Calculated properties

Within rev-vdW-DF2, the band of the O-H stretch of OH bonded to Hf (one mode per cell) at the reacting site before the step O-H* + Ru(EtCp)(dmpd) → O-Ru(EtCp)* + Hdmpd (dmpd = 2,4-dimethylpentadienyl) on hydroxylated m-HfO2(-111) (2.3 terminal OH and 2.3 μ-OH per nm²) (A_cell = 1.3 nm²) (remark: such values missed their lab check in r2SCAN+rVV10) is found to have a harmonic wavenumber of 3684 cm-1. The band of the torsion of OH bonded to Si (the 3rd highest in wavenumber of 3 such; one mode per cell) at the reacting site after the step O-Mo(NMe2)3* → O-MoH(NMe2)2* + MeN=CH2 (earlier: Mo(NMe2)4 binds at O-H and loses NMe2 as HNMe2) on Q³ α-cristobalite SiO2(101) surface (4.9 SiOH nm⁻²) (A_cell = 1.6 nm²) was studied in PBEsol (remark: such values missed their lab check in r2SCAN+rVV10; the product may have lower forms), where its harmonic wavenumber equals 517 cm-1. The band of the symmetric C-H stretch of CH3 bonded to C (one mode per cell) at the reacting site after the step N-Hf(NH2)(NEtMe)2* + NH3 → N-Hf(NH2)2(NEtMe)* + HNEtMe (earlier: Hf(NEtMe)4 binds at N-H and loses NEtMe as HNEtMe, then NH3 replaces the grafted group's NEtMe with NH2, releasing HNEtMe) on β-phase Si3N4 (0001) surface with areal densities of 6.0 NH2/nm² and 6.0 NH/nm² (A_cell = 1.5 nm²) was studied in r2SCAN+rVV10 (remark: such values missed their lab check in r2SCAN+rVV10; the product may have lower forms), where its harmonic wavenumber equals 3012 cm-1, its anharmonic wavenumber (Morse estimate) equals 2885 cm-1 and its harmonic wavenumber with D in place of H equals 2165 cm-1. The band of the symmetric Hf-O stretch of O bonded to two Al and Hf (mixed with the skeletal bend at Al bonded to six O; symmetric Al-O stretch of O bonded to two Al and Hf; one mode per cell) at the reacting site after the step O-H* + (O)2HfCl2* → (O)3HfCl* + HCl (earlier: HfCl4 binds at O-H and loses Cl as HCl, then the grafted group loses Cl as HCl to another O-H) on hydroxylated α-Al2O3(0001), with 15.3 bridging OH per nm² (1.4 nm² cell) was studied in PBEsol (remark: such values missed their lab check in r2SCAN+rVV10; the product may have lower forms), where its harmonic wavenumber equals 868 cm-1. The F–O complex (F_i–O_i) in diamond-cubic germanium (at the measured lattice, charge -1, Cs symmetry, local vibrational mode: the 2nd highest of 2) was studied in HSE06 (remark: the cell may be too small), where its harmonic wavenumber (64-site cell, one k-point) equals 476 cm-1. The band of the Si-Si stretch of SiH3 bonded to Si (mixed with the motion of the slab's own bonds; one mode per cell) at the reacting site after the step Si2H6(g) → SiH3* + SiH3* (at the two atoms of one dimer (bare Si and bare C)) on otherwise H-terminated Si(001)-2×1 (A_cell = 2.4 nm²) was studied in PBEsol (remark: the product may have lower forms; less sure, as it couples to atoms that were held), where its harmonic wavenumber equals 438 cm-1. The band of the bend of CH bonded to two C and Rh (the 2nd highest in wavenumber of 6 such; one mode per cell) at the reacting site after the step RuCp2 → Ru(C5H5)* + C5H5* on clean (111) surface of rhodium (A_cell = 1.0 nm²) was studied in r2SCAN+rVV10 (remark: such values missed their lab check in r2SCAN+rVV10; the product may have lower forms), where its harmonic wavenumber equals 1247 cm-1 and its harmonic wavenumber with D in place of H equals 973 cm-1. The band of the skeletal bend at CH bonded to two C and three Mo (mixed with the symmetric Mo-C stretch of CH bonded to two C and three Mo; the 4th highest in wavenumber of 5 such; one mode per cell) at the reacting site after the step Pt(MeCp)Me3 → Pt(MeCp)Me2* + Me* on bare Mo(110) (1.1 nm² cell) was studied in PBEsol (remark: such values missed their lab check in r2SCAN+rVV10; other bonds also changed, which the equation doesn't show; the product may have lower forms), where its harmonic wavenumber equals 369 cm-1. B on Ga's site next to Sn on Ga's site in wurtzite GaN in P63mc (charge +1, C1 symmetry, local vibrational mode: the 7th highest of 7, in a phonon gap) was studied in r2SCAN (remark: its lab check passed, but had no case like this), where its harmonic wavenumber equals 448 cm-1 and its harmonic wavenumber (¹⁰B in place of ¹¹B at the defect's B) equals 452 cm-1.